With r²SCAN, we obtain for YScGe₂ [Amm2] a shortest Ge–Ge distance of 2.64 Å, a shortest Y–Ge bond length of 2.86 Å and a shortest Sc–Ge bond length of 2.89 Å. Calculations on Y₂Cr₄Ge₃C₃ [C2/c] with r²SCAN yield a shortest Cr–C bond length of 2.01 Å, a shortest Y–C bond length of 2.39 Å and a shortest Ge–Ge distance of 2.71 Å. Calculations on YCoSb₂ [P4/nmm] with r²SCAN yield a shortest Co–Sb bond length of 2.54 Å, a shortest Sb–Sb distance of 3.07 Å and a shortest Y–Co bond length of 3.13 Å. With r²SCAN, we obtain for Tl2Rh2SnO6 [C2/m] a shortest Rh–O bond length of 2.07 Å, a shortest Sn–O bond length of 2.10 Å and a shortest Tl–O bond length of 2.77 Å. With r²SCAN, we obtain for Sr₃Ag₃Au [C2/m] a shortest Ag–Au bond length of 2.77 Å, a shortest Ag–Ag distance of 2.79 Å, a shortest Sr–Ag bond length of 3.23 Å and a shortest Sr–Au bond length of 3.27 Å. Calculations on Sc5SnGe2 [I4/mcm] with r²SCAN yield a shortest Sc–Ge bond length of 2.73 Å and a shortest Sc–Sn bond length of 3.09 Å. With r²SCAN+rVV10, we obtain for CsH₂ICl₈ [P1̄] a shortest H–Cl bond length of 1.30 Å, a shortest I–Cl bond length of 2.48 Å and a shortest Cs–Cl bond length of 3.59 Å. With r²SCAN, we obtain for Mg₈Pt₂Cu [Immm] a shortest Mg–Mg distance of 2.75 Å, a shortest Mg–Pt bond length of 2.75 Å and a shortest Mg–Cu bond length of 2.81 Å.